With GGA-PBEsol, we obtain for Ga4PAs3 (Amm2) (+3% biaxial strain in the (001) plane) (remark: doubtful: the gap is so narrow that the bands may be inverted) a hole effective mass (harmonic mean over directions) of 0.052 mₑ.

Calculations on Ga₂ScN₃ (P6₃mc, No. 186) with r²SCAN yield a hole effective mass (harmonic mean over directions) of 0.649 mₑ.

With GGA-PBEsol, we obtain for MgZn₃Se₂Te₂ (P3m1, No. 156) a hole effective mass (harmonic mean over directions) of 0.302 mₑ.

With PBEsol+D3, we obtain for SnSi6C7 (R3m) (-2.25% uniaxial strain along [0001]) a hole effective mass (harmonic mean over directions) of 0.615 mₑ.

Calculations on HfZrO4 (P-4m2) (at 3 GPa) with LDA yield a hole effective mass (harmonic mean over directions) of 1.098 mₑ.

Calculations on Ge₇Si₃ (R3m, No. 160) with r²SCAN yield a hole effective mass (harmonic mean over directions) of 0.121 mₑ.

With GGA-PBEsol, we obtain for Ge₃SnO₈ (P2/m, No. 10) a hole effective mass (harmonic mean over directions) of 1.337 mₑ.

With revPBE, we obtain for chalcopyrite lithium thioindate a hole effective mass (harmonic mean over directions) of 0.642 mₑ.

Calculations on CdZnSi2O6 (R3) (+3% uniaxial strain along [1-100]) with GGA-PBE (remark: doubtful) yield a hole effective mass (harmonic mean over directions) of 2.109 mₑ.

With mBJ, we obtain for Sr2HfTiO6 (Pmm2) (remark: doubtful) a hole effective mass (harmonic mean over directions) of 1.596 mₑ.

With vdW-DF-C09, we obtain for La₂ScInO₆ (P2₁/c, No. 14) ((001)-plane biaxial strain: +2.4%, cell clamped out of plane) a hole effective mass (harmonic mean over directions) of 1.311 mₑ.

Calculations on MgZn₅O₆ (R3, No. 146) with GGA-PBE yield a hole effective mass (harmonic mean over directions) of 0.584 mₑ.

With GGA-PBE, we obtain for Li₄Cl₃Br (C2/m, No. 12) (+2.4% isotropic strain within the (010) plane) (remark: doubtful) a hole effective mass (harmonic mean over directions) of 0.993 mₑ.

With GGA-PBEsol, we obtain for ZrSn₃S₈ (R-3m, No. 166) (uniaxial [0001] strain of -3%) a hole effective mass (harmonic mean over directions) of 0.387 mₑ.

With GGA-PBEsol, we obtain for Ga5Al3N8 (P3m1) a hole effective mass (harmonic mean over directions) of 0.682 mₑ.

Calculations on WMoSe₄ (P-6m2, No. 187) with rev-vdW-DF2 yield a hole effective mass (harmonic mean over directions) of 0.944 mₑ.

With r²SCAN, we obtain for Y₆ScInN₈ (C2/m, No. 12) a hole effective mass (harmonic mean over directions) of 0.552 mₑ.

With GGA-PBE, we obtain for rutile-type calcium bromide (P4₂/mnm, No. 136) (+2% axial strain along [110] at fixed cross-section) a hole effective mass (harmonic mean over directions) of 1.832 mₑ, an energy difference ΔE with respect to the unstrained lattice of 1.886 meV per atom and a longitudinal stress in uniaxial tension (+) or compression (−) of 0.945 GPa.

Calculations on In₂Ga₂SSe₃ (P3m1, No. 156) (+2% isotropic strain within the (0001) plane) with GGA-PBEsol (remark: doubtful: the gap is so narrow that the bands may be inverted) yield a hole effective mass (harmonic mean over directions) of 0.276 mₑ.

With r²SCAN, we obtain for GeSi5N8 (Pm) (+2% uniaxial strain along [010], other dimensions held) a hole effective mass (harmonic mean over directions) of 1.031 mₑ, an energy difference ΔE with respect to the unstrained lattice of 7.257 meV per atom and a longitudinal stress in uniaxial tension (+) or compression (−) of 10.64 GPa.

With GGA-PBE, we obtain for karrooite (magnesium dititanate) (Cmcm, No. 63) a hole effective mass (harmonic mean over directions) of 1.075 mₑ.

Calculations on NaAgCuF₄ (Pc, No. 7) (+2.25% shear, axes [010] and [001]) with LDA (remark: doubtful) yield a hole effective mass (harmonic mean over directions) of 5.834 mₑ and an energy difference ΔE with respect to the unstrained lattice of 0.371 meV per atom.

With GLLB-SC, we obtain for Ba₂ScNbO₆ (P4/mmm, No. 123) (remark: doubtful) a hole effective mass (harmonic mean over directions) of 1.933 mₑ.

Calculations on PbZnNCl (P3m1) (+3% biaxial strain in the (0001) plane) with LDA yield a hole effective mass (harmonic mean over directions) of 1.217 mₑ.

Calculations on cadmium sulfide (CdS) (P6₃mc, No. 186) (-0.5% isotropic strain within the (10-10) plane) with LDA yield a hole effective mass (harmonic mean over directions) of 0.260 mₑ, an energy difference ΔE with respect to the unstrained lattice of 0.321 meV per atom and a mean in-plane stress σ∥ (positive = tensile) of -0.421 GPa. Experiment gives unstrained CdS (wurtzite, zincblende) a hole mass of 0.8 m_e (300 K).

With AM05, we obtain for Zn₃CdSn₂O₈ (Pm, No. 6) a hole effective mass (harmonic mean over directions) of 1.218 mₑ.

With GGA-PBE, we obtain for GeSi₂N₄ (P2₁/m, No. 11) (uniaxial [001] strain of +2.4%) a hole effective mass (harmonic mean over directions) of 1.259 mₑ and a longitudinal stress in uniaxial tension (+) or compression (−) of 6.861 GPa.

With PBE+D3(BJ), we obtain for Ta₂Re₂S₅Se₃ (Pm, No. 6) a hole effective mass (harmonic mean over directions) of 0.999 mₑ.

Calculations on lithium nitride hydride (Li₄NH) (I4₁/a, No. 88) ((100)-plane biaxial strain: +2%, cell clamped out of plane) with revPBE+D3(BJ) yield a hole effective mass (harmonic mean over directions) of 2.573 mₑ.

With r²SCAN, we obtain for GeSn3O4 (P4mm) (remark: doubtful) a hole effective mass (harmonic mean over directions) of 1.915 mₑ.

Calculations on AlGe2TaO6 (Fm-3m) with vdW-DF-C09 (remark: doubtful) yield a hole effective mass (harmonic mean over directions) of 1.443 mₑ.

With GGA-PBEsol, we obtain for cubic perovskite strontium zirconate ((111)-plane biaxial strain: +3%, cell clamped out of plane) a hole effective mass (harmonic mean over directions) of 1.317 mₑ, an energy difference ΔE with respect to the unstrained lattice of 26.60 meV per atom and a mean in-plane stress σ∥ (positive = tensile) of 9.999 GPa.